RPBE predicts that Ta grain-boundary diffusion in bcc Mo, Σ9 (114)/[1-10] symmetric tilt boundary (remark: the same calculation in r2SCAN missed its lab check) has an excess energy of Ta on a substitutional site over the most favorable Ta configuration there of 0.00 eV, an E(Ta_Mo + V_Mo pair) − E(most stable Ta state there) of 1.45 eV and an energy of the Ta interstitial/interstitialcy relative to the lowest-energy Ta configuration there of 1.30 eV.
PBEsol on HSE06 geometries predicts that the complex formed by an oxygen antisite on the nitrogen site and a substitutional aluminum impurity at the silicon site in sinoite (Si2N2O) (charge +1, spin 1/2, about C1 symmetry, nucleus: O with 2 Si at 1.61 to 1.64 Å, 2.72 Å from the atom with the most spin) has a ¹⁷O Fermi contact term of -1.85 MHz, a ¹⁷O dipolar hyperfine coupling T (A∥ = a_iso + 2T) of -5.14 MHz, a ¹⁷O quadrupole coupling constant of -4.99 MHz and a net unpaired spin inside the atomic Voronoi polyhedron of 0.030 electrons.